Computed values

r2SCAN predicts that Nd2Mn3Cu9P7 in No. 174 has a ρλ product along the least favorable axis of 173 ×10⁻¹⁶ Ω m² and a transport spin polarization P_t of -5 %. r2SCAN predicts that AgGa5 in P4/mmm has a plasma frequency of 10.11 eV, a √⟨v_F²⟩ of 13.9 ×10⁵ m/s, a resistivity–mean free path product (ρλ) of 7.05 ×10⁻¹⁶ Ω m², a smallest principal plasma frequency of 8.25 eV, a max. plasma freq. of 10.92 eV and a product of resistivity and electron mean free path along the most favourable axis of 6.11 ×10⁻¹⁶ Ω m².